{"formula": "AgCu4NiSn2", "sg": "R3m, rhombohedral", "case": "at 2 GPa", "xc": "GGA-PBEsol", "density of states within about 0.2 eV of the Fermi level [states/eV per atom]": 0.305}
{"formula": "Ti2TaMoSi4", "sg": "Pmm2", "case": "-0.75% biaxial strain in the (001) plane", "xc": "WC", "density of states within about 0.2 eV of the Fermi level [states/eV per atom]": 0.457}
{"formula": "Zr2NiP", "sg": "P21/m", "case": "+1.6% biaxial strain in the (001) plane", "xc": "GGA-PBE", "density of states within about 0.2 eV of the Fermi level [states/eV per atom]": 0.789, "energy relative to the unstrained cell [meV/atom]": 7.247, "mean in-plane stress, positive in tension [GPa]": 4.150}
{"formula": "FeNi", "sg": "Pm-3m, cubic", "case": "on the lattice of NiZn", "xc": "LAK", "density of states within about 0.2 eV of the Fermi level [states/eV per atom]": 1.456, "mean Fermi velocity [10⁵ m/s]": 2.845, "spin polarisation near the Fermi level [%]": -80.61, "largest spin moment on one atom [μB]": 3.262, "experiment": "unstrained Fe0.5Ni0.5 (alloy, Fm-3m): ordered moment = 2.6 μB (for Fe, neutron diffraction and magnetometry)"}